First-principles data

Within TM, Si substituting for Al (Si_Al) (site 4 of 4) in Ga4Al4As7Sb [Cm] (1 in every 8 substituted) (remark: doubtful: it includes the strain energy of another functional's geometry) is found to have a substitutional energy of 1.57 eV.

Within hybrid DFT (HSE06), Al substituting for Zn (site 1 of 3) in Mg2Zn5O7 [Imm2] (1 in 10) (remark: doubtful: it includes the strain energy of another functional's geometry) is found to have a substitutional energy of -2.39 eV.

Within DFT-PBEsol, As substituting for In (As_In) (site 1 of 2) in bixbyite In2O3 [Ia-3] (1 in every 16 substituted) is found to have a substitutional energy of 1.97 eV.

Within r2SCAN+SOC, Se substituting for P (Se_P) in Y8As4P3S [R-3m] (1 in every 6 substituted) (remark: doubtful: it includes the strain energy of another functional's geometry) is found to have a substitutional energy of -0.66 eV.

Ni substituting for S (Ni_S) in β-GaS (1 in every 16 substituted) was studied in SevenNet-l3i5 (machine-learned potential) (remark: doubtful: it includes the strain energy of another functional's geometry), where its substitutional energy equals 2.75 eV.

Within rVV10, Tl substituting for Ga (Tl_Ga) in Mg6ZnGa [I4/mmm] (1 in every 5 substituted) (remark: doubtful: it includes the strain energy of another functional's geometry) is found to have a substitutional energy of 0.51 eV.

Within GAM, As substituting for P (As_P) (8-fold site) in La2ScRh4P3 [P-4m2] (1 in every 12 substituted) (remark: doubtful: it includes the strain energy of another functional's geometry) is found to have a substitutional energy of -0.09 eV.

Within SCAN+rVV10, Cl substituting for O in Ba2TiMoO6 [I4/mmm] (1 in 18) (remark: doubtful: it includes the strain energy of another functional's geometry) is found to have a substitutional energy of 4.02 eV.

Within SCAN+rVV10, Br substituting for O in LiNbO3-type MgTiO3 [R3c] (1 in 24) (remark: doubtful: it includes the strain energy of another functional's geometry) is found to have a substitutional energy of 6.47 eV.

Ir substituting for Pt (Ir_Pt) in Pt2CuAl2 [P4/mbm] (1 in every 12 substituted) was studied in DFT (r2SCAN), where its substitutional energy equals 0.31 eV.

In substituting for Mg (In_Mg) (2-fold site) in BaMg5Au2 [Immm] (1 in every 20 substituted) was studied in optPBE-vdW, where its substitutional energy equals -0.04 eV.

Within DFT (r2SCAN), Y substituting for Ba in BaSi2 [P4332] (1 in 8) is found to have a substitutional energy of 0.59 eV.

S substituting for N (S_N) in Y4CNSe2 [P2/m] (1 in every 4 substituted) was studied in DFT (LDA) (remark: doubtful: it includes the strain energy of another functional's geometry), where its substitutional energy equals -0.45 eV.

Within hybrid DFT (HSE06), S substituting for O (S_O) (5-fold site) in palmierite-type Sr3V2O8 (1 in every 32 substituted) is found to have a substitutional energy of 2.99 eV.

Ge substituting for Ga (Ge_Ga) in GaI2 [C2/m] (1 in every 8 substituted) was studied in SevenNet-0 (machine-learned potential) (remark: doubtful: it includes the strain energy of another functional's geometry), where its substitutional energy equals 0.94 eV.

Within DFT (r2SCAN), Ge substituting for In (Ge_In) (next to 3 Cu, 6 In and 2 Ni) in NiCuIn3 [P3m1] (1 in every 18 substituted) is found to have a substitutional energy of 0.63 eV.

Bi substituting for Sb (Bi_Sb) in AuSb [R-3m] (1 in every 14 substituted) was studied in DFT (r2SCAN), where its substitutional energy equals 0.09 eV.

Within hybrid DFT (HSE06), Ge substituting for Si (Ge_Si) (7-fold site) in Pd2AuSi4 [R-3m] (1 in every 28 substituted) is found to have a substitutional energy of 0.24 eV.

Au substituting for Cu (Au_Cu) (site 2 of 2) in Cu3Zn [I4/mmm] (1 in every 24 substituted) was studied in DFT (LDA) (remark: doubtful: it includes the strain energy of another functional's geometry), where its substitutional energy equals -0.01 eV.

Au substituting for Se (site 2 of 2) in SeO2 [Pmc21] (1 in 8) was studied in rVV10, where its substitutional energy equals 3.41 eV.

P substituting for Se (P_Se) (site 1 of 2) in Zr6C2NSe3 [C2/m] (1 in every 9 substituted) was studied in DFT (r2SCAN), where its substitutional energy equals 0.24 eV.

O substituting for F (2-fold site) in PdAgF4 [C2/c] (1 in 16) was studied in OFR2 (remark: doubtful: it includes the strain energy of another functional's geometry), where its substitutional energy equals 1.06 eV.

C substituting for O in BaLaO [P4/nmm] (1 in 8) was studied in r2SCAN+rVV10, where its substitutional energy equals 6.02 eV.

Within DFT-PBEsol, In substituting for Ga (In_Ga) in beta-CoGa (1 in every 16 substituted) is found to have a substitutional energy of 1.32 eV.

Within MACE-MPA-0 (machine-learned potential), Ag substituting for Pt (Ag_Pt) (site 1 of 2) in Ti6Pt7Al16 [Fm-3m] (1 in every 7 substituted) is found to have a substitutional energy of 3.30 eV.

Within DFT-PBEsol, In substituting for Ge (In_Ge) in Hf3Zr2Ge3 [P63/mcm] (1 in every 12 substituted) is found to have a substitutional energy of 1.74 eV.

Within DFT-PBEsol, In substituting for Ge (In_Ge) in Ge2SiN4 [I41/amd] (1 in every 8 substituted) is found to have a substitutional energy of 2.94 eV.

Pb substituting for Li in LiCdPSe4 [I-4] (1 in 5) was studied in DFT-PBEsol, where its substitutional energy equals 2.75 eV.

Pb substituting for Ti (Pb_Ti) in Ti2Te [I4/mmm] (1 in every 18 substituted) was studied in PET-OMat-S (machine-learned potential), where its substitutional energy equals 1.86 eV.

Within DFT (r2SCAN), F substituting for O (4-fold site) in Rb2Li2ThO4 [C2/m] (1 in 16) is found to have a substitutional energy of 0.99 eV.

Co substituting for Fe (8-fold site) in Ti3VFe4 [P4/mmm] (1 in 16) was studied in DFT-PBEsol, where its substitutional energy equals 0.16 eV.

Within vdW-DF, Nb substituting for Hf (Nb_Hf) in YHfIr2 [P4/mmm] (1 in every 8 substituted) (remark: doubtful: it includes the strain energy of another functional's geometry) is found to have a substitutional energy of 1.50 eV.